Simulation summary

* clean Ru(0001) surface, surface Ru atom (bonded to 9 Ru, and to Cl of the adsorbate; level with the adsorbate-free surface's top heavy atom; one of 3 alike) beside reacted BCl3 (split into BCl2 (on Ru) and Cl (on Ru)), surface concentration Γ = 0.99 nm⁻²: RPBE ΔSCF on r²SCAN+rVV10 geometries (remark: its lab check passed, but had no case like this; other products may be lower) EB(Ru 3d5/2) (EF = 0, calibrated to one experimental line) 279.76 eV, ΔEB(Ru 3d5/2) relative to the substrate line -0.24 eV